DFT results

## As2SeSn3 [No. 71]
r²SCAN results
modulus of rigidity: 27 GPa
elastic modulus (E): 72 GPa

## Ti7O13 [P-1]
r²SCAN+U results
modulus of rigidity: 93 GPa
elastic modulus (E): 242 GPa

## AgCu3Li2O6 [No. 12]
r²SCAN+U results
modulus of rigidity: 33 GPa
elastic modulus (E): 87 GPa

## Bi2NiO6Ti [No. 146]
r²SCAN+U results
modulus of rigidity: 49 GPa
elastic modulus (E): 129 GPa

## Se5SiTeW2 [No. 3]
r²SCAN+rVV10 results
modulus of rigidity: 14 GPa
elastic modulus (E): 36 GPa

## Fe2Ga5Zn [No. 84]
r²SCAN results
modulus of rigidity: 64 GPa
elastic modulus (E): 156 GPa

## Cs2F6FeNa [No. 225]
r²SCAN results
modulus of rigidity: 22 GPa
elastic modulus (E): 55 GPa

## Re2TaTi [No. 225]
GGA-PBEsol results
modulus of rigidity: 125 GPa
elastic modulus (E): 327 GPa